| crystal | functional | E_vac − EF [eV] |
|---|---|---|
| Cu(111) under 1.5% of biaxial tension | GGA-PBEsol | 4.89 |